First-principles data

| compound | case | theory | remark | log10 of the uptake selectivity for Ru(0001) over SiOCH (ratio of rates) at 150 °C |
|---|---|---|---|---|
| bare Ru(0001) versus methylated amorphous SiO2 (a model of SiOCH), with 2.8 Si-CH3 and 1.4 OH per nm² | initial uptake of tricarbonyl(trimethylenemethane)ruthenium after the inhibitor N,N-dimethylaniline (100 Pa; a full layer wherever it stays), precursor at 10 Pa | transition-state theory on optB88-vdW//r2SCAN+rVV10 (no better than guessing on published processes) | r2SCAN+rVV10 missed its lab check on sticking probabilities; first steps on ideal surfaces, not a film's selectivity; one patch of a glass that a learned potential made; the slab may have a lower form; this approach missed its lab check on selectivity; uptake on Ru(0001) is rough; uptake on SiOCH may be too low | -6.3 |